TASK gives TaPd14Cu (space group P4/mmm) a density of states within about 0.4 eV of the Fermi level of 0.896 states/eV per atom.
DFT-r2SCAN gives Hf8FeCoZn2 (space group I4/mmm) a density of states within about 0.4 eV of the Fermi level of 0.680 states/eV per atom, a spin polarisation near the Fermi level of -11.70 %, a shear modulus (Hill average) of 63.56 GPa, a Young's modulus (Hill average) of 162.8 GPa, a largest spin moment on one atom of 1.312 μB and a Poisson's ratio (Hill average) of 0.281.